Simulation summary

15R-ZnS (space group R3m) by DFT (r2SCAN) -> calculated band gap 2.76 eV; vs lab value: ZnS (phase not stated): band gap 3.6 eV (bulk)
PNO (space group Cc), biaxially strained by +1.5% in the (001) plane by DFT (r2SCAN) (remark: without LO-TO splitting) -> highest zone-center phonon frequency 1326 cm-1